PET-OMat-S (machine-learned potential) gives Co7Cu (space group Fm-3m, cubic) a bulk modulus B0 of 186 GPa.

HSE06+D3(BJ) predicts that Hf2Se3Te (space group Cm, monoclinic) (at 8 GPa) has a calculated Eg of 0.00 eV.

HSEsol gives Ru2Co3 (space group C2/m, monoclinic) (remark: doubtful) a cell volume per atom of 12.2 Å³/atom.

hybrid DFT (HSE06) predicts that Fe4Si3Ge (space group Im-3m) has a bulk modulus B0 of 260 GPa.